Computed values

At the CHGNet 0.3.0 (machine-learned potential) level, HfGe2SiO8 (P3) ((0001) plane strained biaxially by +2.4%, remaining dimensions unchanged) shows a strain energy per atom of 3.002 meV per atom and an avg. in-plane stress (+ = tension) of 1.007 GPa. At the MEAM (force field) level, MnFeNi6 (P4/mmm) ((110) plane strained biaxially by -2.25%, remaining dimensions unchanged) shows a strain energy per atom of 16.13 meV per atom and an avg. in-plane stress (+ = tension) of -10.81 GPa. At the PET-OMat-S (machine-learned potential) level, Bi2RuFeO6 (R3) (-2% (0001) biaxial strain) shows a strain energy per atom of 7.183 meV per atom and an avg. in-plane stress (+ = tension) of -4.325 GPa. According to rigid-ion Morse (force field), ZrTi3O8 (P1) (+1% (001) biaxial strain) (remark: doubtful) has a strain energy per atom of 1.785 meV per atom and an avg. in-plane stress (+ = tension) of 2.345 GPa. According to SevenNet-l3i5 (machine-learned potential), Zn2SnGeO6 (R3) ((0001) plane strained biaxially by +1.5%, remaining dimensions unchanged) has a strain energy per atom of 6.791 meV per atom and an avg. in-plane stress (+ = tension) of 6.463 GPa. According to PBE, Au6In4SnBi (C2/m) (-3.6% (010) biaxial strain) (remark: doubtful) has a strain energy per atom of 12.88 meV per atom. According to PET-OMat-S+D3(BJ) (machine-learned potential), Sn2S3Se (P3m1) (-2% (0001) biaxial strain) has a strain energy per atom of 8.831 meV per atom and an avg. in-plane stress (+ = tension) of -3.140 GPa. According to PBE, GaAlN2 (P3m1) (+1% biaxial strain in the (0001) plane, other dimensions held) has a strain energy per atom of 3.129 meV per atom and an avg. in-plane stress (+ = tension) of 4.474 GPa.